First-principles data

- Bi2Cs4O5 (Cm): DFT-PBEsol (remark: doubtful) orientationally averaged effective hole mass (harmonic average) 4.507 m_0
- Ca2SnTe3 (P-3m1): DFT-r2SCAN orientationally averaged effective hole mass (harmonic average) 0.344 m_0
- Po2Bi2S (R-3m): HSE06+D3 (remark: doubtful: the gap is so narrow that the bands may be inverted) orientationally averaged effective hole mass (harmonic average) 0.074 m_0
- Fe4As4Te3Se (P1): DFT-PBEsol (remark: doubtful) orientationally averaged effective hole mass (harmonic average) 1.458 m_0
- Hf2SnS4Se2 (Cm), sheet, 2 layers: r2SCAN+D3(BJ) orientationally averaged effective hole mass (harmonic average) 0.392 m_0
- Cu2MgSiSe4 (I-42m): DFT-PBEsol orientationally averaged effective hole mass (harmonic average) 0.314 m_0, isotropic shear modulus μ (Hill approximation) 24.06 GPa, Hill Young's modulus EH 64.57 GPa, c11 90.61 GPa, c12 61.71 GPa
- Mo3W2S6Se4 (Cm): EV93 orientationally averaged effective hole mass (harmonic average) 0.829 m_0
- Sr2SiGeF2 (Cm): DFT-PBEsol orientationally averaged effective hole mass (harmonic average) 1.039 m_0, excess enthalpy over a mechanical mixture of R-3m SrGeF and R-3m SrSiF 5.585 meV per atom